Calculated properties

[DFT-r2SCAN] Nb3Fe3Al2 [P63/mmc]: highest magnetic moment on any atom = 2.60 Bohr magnetons, saturation magnetization = 0.27 T, magnitude of the spin polarization at the Fermi level = 33 %, magnetic energy difference ΔE = E_other − EFM (lowest-energy other order) = -69 meV per magnetic atom
[DFT-HSE06] CaSb2O4 [P42/mbc]: calculated band gap = 3.6 eV
[DFT-HSE06] LiSrYMg3N4 [P3m1, #156]: calculated lowest direct bandgap = 2.88 eV, calculated energy gap including spin-orbit interaction = 2.60 eV
[DFT-r2SCAN] MnGaO3 [P-1, #2]: theoretical density = 5.25 g/cm3, cohesive energy = 4.98 eV per atom
[DFT-r2SCAN] Zn5O4F2 [Pnnm], (001) surface: surface energy γ = 1.0 J/m²
[DFT-r2SCAN] Ti3AlGeSi4 [I41/amd], (001) surface: hydrogen adsorption energy calculated with the r²SCAN functional = -0.27 eV
[HSEsol] Cs20As4PoS15F8 [Cm, #8]: calculated band gap = 2.4 eV
[DFT-HSE06] Ba7Hf4O13(O2)2 [P21/c]: calculated lowest direct bandgap = 4.52 eV